Simulation summary

| Formula | Space group | System | Functional | Remark | Result |
|---|---|---|---|---|---|
| monoclinic ZrO2 | P21/c | F on O's site next to Ga on Zr's site, charge -1, spin 1/2, on the O site with 3 Zr at a mean 2.09 Å, about C1 symmetry, nucleus: O with 3 Zr at 2.08 to 2.18 Å, 2.48 Å from the atom with the most spin | HSE | this charge is never the stable one | a_iso(¹⁷O) -38.8 MHz; A_dip(¹⁷O) (A∥ = A_iso + 2A_dip) -3.15 MHz; ¹⁷O nuclear quadrupole coupling e²Qq/h 0.25 MHz; η_EFG 0.46; N↑ − N↓ in the atom's Voronoi cell 0.040 electrons; spin-up minus spin-down s occupation in the atom's PAW sphere 0.004 electrons |
| single Na adatom on Ge(100)-(2×1):H (1 H per Ge dimer atom) | - | - | GGA-PBEsol | the same calculation in r2SCAN+rVV10 missed its lab check on barriers; it lies within the top layers, so is no ordinary adatom | activation energy for adatom hopping along the easiest direction 0.045 eV; hopping diffusion barrier along the second easiest direction 0.318 eV |
| α-cristobalite SiO2(101) with a single-silanol density of 4.9 nm⁻² | - | reaction O-ZnMe* + NH3 → O-Zn(NH2)* + CH4 (co-reactant's ligand exchange; following O-H* + ZnMe2 → O-ZnMe* + CH4; the grafted Zn is bonded to one O of the surface), 1.63 nm² supercell | rev-vdW-DF2//r2SCAN+rVV10 | r2SCAN+rVV10 missed its lab check on barriers | activation energy from the adsorbed state 1.00 eV; transition-state energy relative to the separated reactants 0.18 eV; reverse activation energy from an intermediate 1.31 eV; overall energy barrier including desorption (largest rise from any state to a subsequent one) 1.00 eV |
| cubic NTi | Fm-3m | randomly distributed W_Ti substitutional defects, Ti-site fraction 6%, overall site fraction 2.9/100 | GGA-PBEsol | - | minimum interatomic distance r_min for W-W pairs 2.73 angstrom; shortest W–Ti distance 2.87 angstrom; shortest W–N distance 2.10 angstrom; minimum interatomic distance r_min for Ti-Ti pairs 2.91 angstrom; shortest Ti–N distance 2.05 angstrom; minimum interatomic distance r_min for N-N pairs 2.87 angstrom |